DFT results

| Compound | System | Functional | Remark | Result |
|---|---|---|---|---|
| amorphous indium gallium zinc oxide with an atomic ratio of In:Ga:Zn = 2:1:3 | Zn atom (bonded to 4 O; 2.68 Å from the defect) at interstitial H (charge -1; as H on metal; nearest metals Zn at 1.7 Å, Zn at 1.7 Å, Zn at 2.5 Å, Zn at 2.7 Å and In at 3.0 Å) | r²SCAN | such values missed their lab check; a learned potential made the glass; usually not the lowest form at this charge; includes a lasting rearrangement of the glass | ⁶⁷Zn NQCC (C_Q) 15.7 MHz; electric field gradient asymmetry parameter 0.58 |
| amorphous In-Zn oxide (In:Zn = 2:1) | Zn atom (bonded to 5 O; to 4 O without the defect; 3.82 Å from the defect) at interstitial H (charge +1; as a hydroxyl; nearest metals In at 2.6 Å, In at 2.6 Å, In at 2.7 Å, Zn at 2.8 Å and Zn at 2.9 Å) | HSE06 on r2SCAN geometries | such values missed their lab check; a learned potential made the glass | ⁶⁷Zn NQCC (C_Q) -20.5 MHz |
| a-In-Zn-O (cation ratio In:Zn = 1:2) | Zn atom (bonded to 4 O and 1 H; to 4 O without the defect; 2.12 Å from the defect) at interstitial H (charge -1; as H on metal; nearest metals Zn at 1.6 Å, In at 1.9 Å, Zn at 2.1 Å, Zn at 2.6 Å and Zn at 3.2 Å) | LAK on r2SCAN geometries | such values missed their lab check; a learned potential made the glass; usually not the lowest form at this charge | ⁶⁷Zn NQCC (C_Q) -20.1 MHz |
| a-Ga-Zn-O (cation ratio Ga:Zn = 1:5) | Zn atom (bonded to 4 O at 1.92 to 2.06 Å), defect-free, melt-quenched sample 4 | LAK on r2SCAN geometries | such values missed their lab check; a learned potential made the glass | ⁶⁷Zn NQCC (C_Q) -13.6 MHz |
| amorphous Ga-Zn oxide (Ga:Zn = 1:2) | Zn atom (bonded to 4 O; 3.05 Å from the defect) at an O vacancy (charge 0; the missing O was bonded to 4 Zn; nearest metals Zn at 1.7 Å, Zn at 1.8 Å, Zn at 2.0 Å, Zn at 3.1 Å and Zn at 3.3 Å) | HSE06 on r2SCAN geometries | such values missed their lab check; a learned potential made the glass | ⁶⁷Zn NQCC (C_Q) 19.1 MHz |
| a-Ga-Zn-O (cation ratio Ga:Zn = 2:1) | Zn atom (bonded to 4 O; 3.27 Å from the defect) at interstitial H (charge -1; as a hydroxyl; nearest metals Zn at 2.3 Å, Ga at 2.4 Å, Zn at 2.9 Å, Ga at 2.9 Å and Ga at 3.1 Å) | LAK on r2SCAN geometries | such values missed their lab check; a learned potential made the glass; metals trap two of the electrons; includes a lasting rearrangement of the glass | ⁶⁷Zn NQCC (C_Q) -11.4 MHz |
| a-Ga-Zn-O (cation ratio Ga:Zn = 1:1) | Zn atom (bonded to 4 O; 2.38 Å from the defect) at interstitial H (charge -1; as a hydroxyl; nearest metals Zn at 2.2 Å, Zn at 2.3 Å, Zn at 2.4 Å, Zn at 2.5 Å and Zn at 2.8 Å) | r²SCAN | such values missed their lab check; a learned potential made the glass; metals trap two of the electrons; includes a lasting rearrangement of the glass | ⁶⁷Zn NQCC (C_Q) -10.4 MHz; electric field gradient asymmetry parameter 0.86 |
| a-In-Zn-O (cation ratio In:Zn = 1:3) | Zn atom (neighbours O at 1.95, 1.99, 2.04 and 2.07 Å; nearest metal Zn at 2.81 Å; 2.44 Å from the defect) at interstitial H (charge +1; as a hydroxyl; nearest metals Zn at 2.4 Å, Zn at 2.4 Å, Zn at 2.5 Å, Zn at 2.5 Å and In at 3.0 Å) | HSE06 on r2SCAN geometries | such values missed their lab check; a learned potential made the glass; includes a lasting rearrangement of the glass | ⁶⁷Zn NQCC (C_Q) -17.6 MHz; electric field gradient asymmetry parameter 0.86 |
| a-In-Zn-O (cation ratio In:Zn = 1:5) | Zn atom (bonded to 4 O; 3.36 Å from the defect) at an O vacancy (charge +2; the missing O was bonded to 2 In and 2 Zn; nearest metals Zn at 2.0 Å, In at 2.4 Å, Zn at 2.6 Å, In at 2.9 Å and Zn at 3.3 Å) | HSE06 on r2SCAN geometries | such values missed their lab check; a learned potential made the glass | ⁶⁷Zn NQCC (C_Q) 13.8 MHz |
| amorphous In-Ga-Zn oxide (In:Ga:Zn = 2:1:2) | Zn atom (neighbours O at 2.03, 2.03 and 2.05 Å; H at 1.54 Å; nearest metal Zn at 2.67 Å; 1.54 Å from the defect) at an O vacancy with one H 2.2 Å away (charge -1; as H on metal; the missing O was bonded to 1 In and 3 Zn; the metals nearest to the vacant site are Zn at 1.5 Å, In at 1.9 Å, Zn at 2.4 Å, Zn at 2.5 Å and Zn at 3.7 Å) | HSE06 on r2SCAN geometries | such values missed their lab check; a learned potential made the glass; metals trap two of the electrons, and in HSE06 such forms are almost never as stable as charge +1 | ⁶⁷Zn NQCC (C_Q) -33.3 MHz; electric field gradient asymmetry parameter 0.72 |
| InGaZnO$_4$ in the amorphous phase | Zn atom (bonded to 4 O; 3.77 Å from the defect) at an O vacancy (charge +2; the missing O was bonded to 3 In; nearest metals In at 2.1 Å, In at 2.2 Å, In at 2.4 Å, Ga at 3.2 Å and In at 3.3 Å) | r²SCAN | such values missed their lab check; a learned potential made the glass | ⁶⁷Zn NQCC (C_Q) -26.5 MHz; electric field gradient asymmetry parameter 0.39 |
| amorphous indium gallium zinc oxide with an atomic ratio of In:Ga:Zn = 1:3:6 | Zn atom (bonded to 4 O; 3.33 Å from the defect) at an O vacancy with one H 3.6 Å away (charge -1; as H on metal; the missing O was bonded to 4 Zn; the metals nearest to the vacant site are Zn at 1.6 Å, In at 1.6 Å, Zn at 1.9 Å, Zn at 3.3 Å and Zn at 3.5 Å) | r²SCAN | such values missed their lab check; a learned potential made the glass; metals trap two of the electrons, and in HSE06 such forms are almost never as stable as charge +1; the sign means little, as η is near 1 | ⁶⁷Zn NQCC (C_Q) 27.9 MHz; electric field gradient asymmetry parameter 0.98 |